PW91 gives TaPt6GeSi (P-6, #174) a ΔHf of -0.43 eV atom⁻¹.
DFT (PBE) predicts that YInO3 (P3m1, #156) has a ΔHf of -2.42 eV atom⁻¹.
WC predicts that BiRbCs2F6 (Fm-3m, #225) (remark: doubtful: it includes the strain energy of another functional's geometry) has a ΔHf of -2.77 eV atom⁻¹.
PET-OMat-S (machine-learned potential) gives Au2SrAs2 (P4/nmm, #129) a ΔHf of -0.52 eV atom⁻¹.
r2SCAN+rVV10 predicts that Hg2SeTe (R3m, #160) has a ΔHf of -0.18 eV atom⁻¹.
WC gives MgCuS2 (C2/m, #12) a ΔHf of -0.76 eV atom⁻¹.
BLYP gives SnZrCa2O6 (Amm2, #38) a ΔHf of -2.77 eV atom⁻¹.
DFT (PBEsol) gives AlGa2InP4 (Cm, #8) a ΔHf of -0.37 eV atom⁻¹.
DFT (PBE) predicts that Zn2ScTe3F (P-6m2, #187) (remark: doubtful: it includes the strain energy of another functional's geometry) has a ΔHf of -0.99 eV atom⁻¹.
DFT (PBEsol) predicts that TiZnI6 (R-3, #148) has a ΔHf of -0.79 eV atom⁻¹.
LAK predicts that PbNbSr2O6 (P4/mmm, #123) (remark: doubtful: it includes the strain energy of another functional's geometry) has a ΔHf of -2.50 eV atom⁻¹.
DFT (PBEsol) gives Eu2ZrTiO6 (P4/mmm) a ΔHf of -3.27 eV atom⁻¹.
r2SCAN meta-GGA predicts that Al5Rh4Co (P4/m, #83) (remark: doubtful: it includes the strain energy of another functional's geometry) has a ΔHf of -1.04 eV atom⁻¹.
DFT (PBEsol) gives lanthanum disilicate (La2Si2O7) (Cmc2_1, #36) a ΔHf of -3.17 eV atom⁻¹.
Experimentally, Nb2O5 (phase not stated) has a formation enthalpy of -1940 kJ/mol (298 K). r2SCAN+rVV10 predicts that Nb2O5 (Pmmn) has a ΔHf of -2.90 eV atom⁻¹.
DFT (PBE) predicts that Mg2HgSSe2 (Imm2, #44) has a ΔHf of -0.91 eV atom⁻¹.
DFT-LDA predicts that VTaO5 (Pm, #6) has a ΔHf of -2.83 eV atom⁻¹.
DFT (PBEsol) gives TaScSr2O6 (P4/mmm, #123) a ΔHf of -3.24 eV atom⁻¹.
DFT (PBEsol) predicts that Ge13Sn3 (Cm, #8) has a ΔHf of 0.05 eV atom⁻¹.
MACE-MPA-0 (machine-learned potential) predicts that ZnRu2Ni (P4/mmm, #123) has a ΔHf of 0.20 eV atom⁻¹.
PET-OMat-S (machine-learned potential) gives Ga5PtW2 (P4/mmm, #123) a ΔHf of 0.13 eV atom⁻¹.
r2SCAN+D4 gives In3SbS3 (R3c, #161) (remark: doubtful: it includes the strain energy of another functional's geometry) a ΔHf of -0.54 eV atom⁻¹.
DFT (PBEsol) predicts that RuCoGeSi (Pmn2_1, #31) has a ΔHf of -0.42 eV atom⁻¹.
In the lab, CoTe2 (Pnnm) shows a formation enthalpy of -19.5 kcal/mol (measured at 603-723 K, corrected to 298 K with estimated heat capacity change, emf cell). r2SCAN meta-GGA predicts that orthorhombic CoTe2 (Pnnm) (remark: doubtful: it includes the strain energy of another functional's geometry) has a ΔHf of -0.13 eV atom⁻¹.
SevenNet-0 (machine-learned potential) predicts that Ga3Ag (P6_3/mmc, #194) has a ΔHf of 0.04 eV atom⁻¹.
r2SCAN+rVV10 gives InFe2Tm (Fm-3m, #225) (remark: doubtful) a ΔHf of 0.23 eV atom⁻¹.
PBE+D3(BJ) gives Sn2SSe3 (P-3m1, #164) a ΔHf of -0.19 eV atom⁻¹.
DFT (PBE) predicts that Sr2InPS6 (Pmm2) (remark: doubtful: it includes the strain energy of another functional's geometry) has a ΔHf of -0.93 eV atom⁻¹.
DFT (PBE) predicts that NbP (I41md) (remark: doubtful: it includes the strain energy of another functional's geometry) has a ΔHf of -1.04 eV atom⁻¹.
DFT (PBE) predicts that Sn3Ge3P8 (R-3m, #166) (remark: doubtful) has a ΔHf of 0.23 eV atom⁻¹.
DFT (PBEsol) gives AlBN2 (R3m) (remark: doubtful: it includes the strain energy of another functional's geometry) a ΔHf of -1.05 eV atom⁻¹.
AM05 predicts that Fe4SeTe3 (P-6m2, #187) (remark: doubtful: it includes the strain energy of another functional's geometry) has a ΔHf of 0.05 eV atom⁻¹.